Simulation summary

formula  symmetry  theory  result
Y19Hf2N23  P4/mmm, No. 123  DFT-r2SCAN  mean specific surface energy of the Wulff polyhedron 0.71 J/m2; relative area of the most exposed facet family in the Wulff construction 55 %; Wulff shape flatness 2.53; elongation of the equilibrium crystal shape 1; sphericity Ψ of the equilibrium particle shape 0.74; energy of formation for a particle 5 nanometres in size -1.734 eV atom⁻¹
WPt4  I4/m, No. 87  DFT-r2SCAN  mean specific surface energy of the Wulff polyhedron 2.13 J/m2; Wulff shape flatness 1; elongation of the equilibrium crystal shape 1.04; sphericity Ψ of the equilibrium particle shape 0.93; energy of formation for a particle 5 nanometres in size -0.014 eV atom⁻¹
KSr2Ti3ON5  P4/nmm  DFT-r2SCAN  mean specific surface energy of the Wulff polyhedron 0.51 J/m2; relative area of the most exposed facet family in the Wulff construction 73 %; Wulff shape flatness 4.79; elongation of the equilibrium crystal shape 1; sphericity Ψ of the equilibrium particle shape 0.61; energy of formation for a particle 5 nanometres in size -1.688 eV atom⁻¹
KCr20S32  C2/m  DFT-r2SCAN  mean specific surface energy of the Wulff polyhedron 0.17 J/m2; relative area of the most exposed facet family in the Wulff construction 80 %; Wulff shape flatness 6.89; elongation of the equilibrium crystal shape 1.48
KSc4ZrOsIr3Au2  P4mm, No. 99  DFT-PBEsol  mean specific surface energy of the Wulff polyhedron 0.62 J/m2; relative area of the most exposed facet family in the Wulff construction 72 %; Wulff shape flatness 5.05; elongation of the equilibrium crystal shape 1; sphericity Ψ of the equilibrium particle shape 0.61; energy of formation for a particle 5 nanometres in size -0.587 eV atom⁻¹
BaPbAl4O2(BO3)4  P-1, No. 2  DFT-r2SCAN  mean specific surface energy of the Wulff polyhedron 0.44 J/m2; relative area of the most exposed facet family in the Wulff construction 40 %; Wulff shape flatness 1.48; elongation of the equilibrium crystal shape 2.77; sphericity Ψ of the equilibrium particle shape 0.75; energy of formation for a particle 5 nanometres in size -2.780 eV atom⁻¹
Sc7In3S12  P-1, No. 2  DFT-PBEsol  mean specific surface energy of the Wulff polyhedron 0.30 J/m2; relative area of the most exposed facet family in the Wulff construction 63 %; Wulff shape flatness 3.49; elongation of the equilibrium crystal shape 1.03; sphericity Ψ of the equilibrium particle shape 0.69; energy of formation for a particle 5 nanometres in size -1.565 eV atom⁻¹
Sc35GeN32  P4mm, No. 99  DFT-r2SCAN  mean specific surface energy of the Wulff polyhedron 0.95 J/m2; relative area of the most exposed facet family in the Wulff construction 52 %; Wulff shape flatness 2.17; elongation of the equilibrium crystal shape 1; sphericity Ψ of the equilibrium particle shape 0.75; energy of formation for a particle 5 nanometres in size -1.941 eV atom⁻¹